r²SCAN+U gives Eu2Mo2O7 [R-3m] a stiffness matrix element C11 of 303 GPa, a stiffness matrix element C12 of 115 GPa, a stiffness matrix element C13 of 117 GPa, a stiffness matrix element C33 of 319 GPa, a stiffness matrix element C44 of 77.7 GPa and a stiffness matrix element C14 of 1.6 GPa. r2SCAN predicts that Sr4MgRh3O12 [Im-3m] has a stiffness matrix element C11 of 244 GPa, a stiffness matrix element C12 of 106 GPa and a stiffness matrix element C44 of 79.0 GPa.